When V_As in cubic boron arsenide (spin state with total moment 0 μB for defect charge +1 and 1 μB for defect charge 0) is calculated with r2SCAN (remark: the same atoms are lower as another defect; such values missed their lab check), the spectral width of the emission at T = 0 K (e⁻ capture, initial q = +1) is 0.09 eV and the full width at half maximum of the emission band at 0 K for hole capture at charge 0 is 0.10 eV.